[r2SCAN+rVV10] (11-28)-oriented hexagonal WMoTe2Se2 surface (P-6m2) (remark: perhaps lowered by a distortion): surface energy = 0.91 J/m²
[DFT-r2SCAN] (310)-oriented cubic In4Bi3 surface (I-43d): surface energy = 0.35 J/m²
[DFT-r2SCAN] (211)-oriented cubic Ta3Ru surface (Fm-3m): surface energy = 3.05 J/m²
[DFT-r2SCAN] (100)-oriented tetragonal Mg5Ag2Sb4 surface (P-42m): surface energy = 0.60 J/m²
[DFT-r2SCAN] (10-11)-oriented hexagonal SrNiH3 surface (P6_3/mmc), no spin (remark: perhaps lowered by a distortion): surface energy = 0.76 J/m²
[DFT-r2SCAN] (001)-oriented orthorhombic Sr2Bi2ZnTi3O12 surface (Cmm2) (remark: may be polar): surface energy = 0.99 J/m²
[r2SCAN+rVV10] (10-10)-oriented trigonal Ag2Zr(PO4)2 surface (P-3) (remark: perhaps lowered by a distortion): surface energy = 0.66 J/m²
[DFT-r2SCAN] (112)-oriented tetragonal BiGa2O4 surface (I4_1/amd): surface energy = 0.86 J/m²
[DFT-r2SCAN] CaGeAs2 (I-42d), (102) surface (remark: perhaps lowered by a distortion): surface energy = 0.52 J/m²
[DFT-r2SCAN] (10-1)-oriented monoclinic LaYSb2Se6 surface (P2_1/c): surface energy = 0.36 J/m²
[DFT-r2SCAN] Ho6WN6F6 (R-3), (10-11) surface: surface energy = 1.14 J/m²
[DFT-r2SCAN] (10-11)-oriented trigonal Cr2B5 surface (P-3m1): surface energy = 2.75 J/m²
[r2SCAN+rVV10] (111)-oriented monoclinic Cd2Se3S surface (Pm): surface energy = 0.49 J/m²
[DFT-r2SCAN] GeSb2Te (R3m), (0001) surface: surface energy = 0.06 J/m²
[DFT-r2SCAN] (0001)-oriented trigonal ThMg2Bi2 surface (P-3m1): surface energy = 0.39 J/m²
[DFT-r2SCAN] (11-22)-oriented hexagonal ditantalum nitride surface (P-31m): surface energy = 2.98 J/m²